Calculated properties

We ran DD-RSH-CAM on a Co-for-Si substitution (Co_{Si}) in GeSi₃ (space group P-4m2) (ordered alloy, 1c site with 4 Si nearest neighbors at an average distance of 2.36 Å) (remark: this method missed its lab check on levels) and found that its classical barrier for electron capture by multiphonon emission at a center of charge 0 is 0.41 eV.